First-principles data

[r2SCAN meta-GGA] O-site Cl dopant in a-InGaZnO4 (270 K/ps quench), host O site with Ga/Zn/In/In neighbours originally at 1.83/2.02/2.14/2.21 Å (remark: a learned potential made the glass; not checked against measurements; one site in one model): Fermi level, counted upwards from the conduction band minimum, at which the ion takes two electrons and parts into a neutral O vacancy and a distant ion (charge +1) = -0.19 eV